First-principles data

## Tl2Ag2SeS [P4mm], 1 + 1 superlattice
HSE06 hybrid DFT results
absorption edge at α = 10 μm⁻¹: 1.637 eV
reflectance (589 nm): 32.01 %
refractive index at a wavelength of 589 nm: 3.512
Im(ñ) at 589 nm: 0.551
refractive index at a wavelength of 193 nm: 1.892
Im(ñ) at 193 nm: 1.933

## cubic CeS2 [Fm-3m]
MS-PBEl results
absorption edge at α = 10 μm⁻¹: 1.232 eV
reflectance (589 nm): 34.77 %
refractive index at a wavelength of 589 nm: 2.833
Im(ñ) at 589 nm: 1.637
refractive index at a wavelength of 193 nm: 2.746
Im(ñ) at 193 nm: 1.651

## Sc2AlGaN4 [Pm], 2 + 2 superlattice
r2SCAN meta-GGA results
absorption edge at α = 10 μm⁻¹: 4.156 eV
reflectance (589 nm): 18.40 %
refractive index at a wavelength of 589 nm: 2.502
Im(ñ) at 589 nm: 0.000
refractive index at a wavelength of 193 nm: 2.361
Im(ñ) at 193 nm: 1.873

## tetragonal AgScS2 [I-42d]
DFT (PBEsol) results
absorption edge at α = 10 μm⁻¹: 2.394 eV
reflectance (589 nm): 29.60 %
refractive index at a wavelength of 589 nm: 3.386
Im(ñ) at 589 nm: 0.052
refractive index at a wavelength of 193 nm: 1.809
Im(ñ) at 193 nm: 1.254

## tetragonal Al2Te3 [I4_1md]
PBE0 results
absorption edge at α = 10 μm⁻¹: 4.082 eV
reflectance (589 nm): 18.19 %
refractive index at a wavelength of 589 nm: 2.488
Im(ñ) at 589 nm: 0.000
refractive index at a wavelength of 193 nm: 2.473
Im(ñ) at 193 nm: 2.413

## tetragonal Ga2Te3 [I4_1md]
TPSS results
absorption edge at α = 10 μm⁻¹: 2.261 eV
reflectance (589 nm): 30.89 %
refractive index at a wavelength of 589 nm: 3.475
Im(ñ) at 589 nm: 0.296
refractive index at a wavelength of 193 nm: 1.367
Im(ñ) at 193 nm: 2.111

## tetragonal KCuC2 [P4_2/mmc]
r2SCAN meta-GGA results
absorption edge at α = 10 μm⁻¹: 2.411 eV
reflectance (589 nm): 18.91 %
refractive index at a wavelength of 589 nm: 2.538
Im(ñ) at 589 nm: 0.050
refractive index at a wavelength of 193 nm: 1.508
Im(ñ) at 193 nm: 0.500

## LiNbO3-type ZnGeO3
r2SCANh results
absorption edge at α = 10 μm⁻¹: 4.893 eV
reflectance (589 nm): 10.96 %
refractive index at a wavelength of 589 nm: 1.990
Im(ñ) at 589 nm: 0.000
refractive index at a wavelength of 193 nm: 2.235
Im(ñ) at 193 nm: 0.307

## monoclinic CaCdP [C2/m]
DFT (PBEsol) results
absorption edge at α = 10 μm⁻¹: 1.729 eV
reflectance (589 nm): 44.91 %
refractive index at a wavelength of 589 nm: 4.616
Im(ñ) at 589 nm: 1.405
refractive index at a wavelength of 193 nm: 1.211
Im(ñ) at 193 nm: 1.693

## tetragonal KNbO3
DFT (PBEsol) results
absorption edge at α = 10 μm⁻¹: 3.023 eV
reflectance (589 nm): 21.67 %
refractive index at a wavelength of 589 nm: 2.742
Im(ñ) at 589 nm: 0.000
refractive index at a wavelength of 193 nm: 1.515
Im(ñ) at 193 nm: 0.255
lab value: KNbO3 (Amm2): refractive index 2.3

## tetragonal NaNbO3 [P4mm]
DD-RSH-CAM results
absorption edge at α = 10 μm⁻¹: 5.135 eV
reflectance (589 nm): 11.76 %
refractive index at a wavelength of 589 nm: 2.043
Im(ñ) at 589 nm: 0.000
refractive index at a wavelength of 193 nm: 3.030
Im(ñ) at 193 nm: 0.700

## monoclinic Pb3SnS2Te2 [Cm]
r2SCAN+rVV10 results
absorption edge at α = 10 μm⁻¹: 1.348 eV
reflectance (589 nm): 52.90 %
refractive index at a wavelength of 589 nm: 5.547
Im(ñ) at 589 nm: 2.059
refractive index at a wavelength of 193 nm: 0.997
Im(ñ) at 193 nm: 1.757

## LaGaTe2 [Pmn21]
HSE06 hybrid DFT results
absorption edge at α = 10 μm⁻¹: 2.053 eV
reflectance (589 nm): 42.82 %
Im(ñ) at 589 nm: 0.584
refractive index at a wavelength of 193 nm: 1.147
Im(ñ) at 193 nm: 2.430

## orthorhombic YSeS [Pmmn], 2/2 superlattice
HSE06 hybrid DFT results
absorption edge at α = 10 μm⁻¹: 3.683 eV
reflectance (589 nm): 21.59 %
refractive index at a wavelength of 589 nm: 2.735
Im(ñ) at 589 nm: 0.028
refractive index at a wavelength of 193 nm: 2.324
Im(ñ) at 193 nm: 1.713

## monoclinic Cu2GeS3
DFT (PBEsol) results
absorption edge at α = 10 μm⁻¹: 1.023 eV
reflectance (589 nm): 31.10 %
refractive index at a wavelength of 589 nm: 3.095
Im(ñ) at 589 nm: 1.096
refractive index at a wavelength of 193 nm: 2.210
Im(ñ) at 193 nm: 1.721

## SiGe [P21], 4 + 4 superlattice
DFT (PBEsol) results
absorption edge at α = 10 μm⁻¹: 1.141 eV
reflectance (589 nm): 63.61 %
refractive index at a wavelength of 589 nm: 6.515
Im(ñ) at 589 nm: 3.891
refractive index at a wavelength of 193 nm: 0.708
Im(ñ) at 193 nm: 2.632

## orthorhombic SnGeSe4 [P222_1], 4/4 superlattice
MVS results
absorption edge at α = 10 μm⁻¹: 2.911 eV
reflectance (589 nm): 20.88 %
refractive index at a wavelength of 589 nm: 2.683
Im(ñ) at 589 nm: 0.000
refractive index at a wavelength of 193 nm: 1.942
Im(ñ) at 193 nm: 1.626

## CaSb2O4 [C2/m]
HSE06 hybrid DFT results
absorption edge at α = 10 μm⁻¹: 4.341 eV
reflectance (589 nm): 14.96 %
refractive index at a wavelength of 589 nm: 2.261
Im(ñ) at 589 nm: 0.000
refractive index at a wavelength of 193 nm: 2.338
Im(ñ) at 193 nm: 1.202

## trigonal SrPbH2O2ClBr [P3m1], 1/1 superlattice
DFT (PBEsol) results
absorption edge at α = 10 μm⁻¹: 4.012 eV
reflectance (589 nm): 12.97 %
refractive index at a wavelength of 589 nm: 2.125
Im(ñ) at 589 nm: 0.000
refractive index at a wavelength of 193 nm: 2.391
Im(ñ) at 193 nm: 1.104

## tetragonal LiBSe2 [I-42d]
DFT (PBEsol) results
absorption edge at α = 10 μm⁻¹: 3.699 eV
reflectance (589 nm): 23.06 %
refractive index at a wavelength of 589 nm: 2.848
Im(ñ) at 589 nm: 0.000
refractive index at a wavelength of 193 nm: 2.305
Im(ñ) at 193 nm: 2.340

## SrCdBiH [P4/nmm]
r2SCAN meta-GGA results
absorption edge at α = 10 μm⁻¹: 1.805 eV
reflectance (589 nm): 44.62 %
Im(ñ) at 589 nm: 1.267
refractive index at a wavelength of 193 nm: 0.811
Im(ñ) at 193 nm: 1.799

## rhombohedral BaZnO2 [R-3m]
HSE06 hybrid DFT results
absorption edge at α = 10 μm⁻¹: 4.776 eV
reflectance (589 nm): 8.053 %
refractive index at a wavelength of 589 nm: 1.792
Im(ñ) at 589 nm: 0.000
refractive index at a wavelength of 193 nm: 2.053
Im(ñ) at 193 nm: 0.540

## monoclinic CaBi2O4 [C2/m]
DFT (PBEsol) results
absorption edge at α = 10 μm⁻¹: 3.338 eV
reflectance (589 nm): 19.45 %
refractive index at a wavelength of 589 nm: 2.578
Im(ñ) at 589 nm: 0.008
refractive index at a wavelength of 193 nm: 2.272
Im(ñ) at 193 nm: 1.654

## GeSeS [P-4m2], 2 + 2 superlattice
TASK results
absorption edge at α = 10 μm⁻¹: 3.807 eV
reflectance (589 nm): 19.32 %
refractive index at a wavelength of 589 nm: 2.568
Im(ñ) at 589 nm: 0.035
refractive index at a wavelength of 193 nm: 2.250
Im(ñ) at 193 nm: 1.959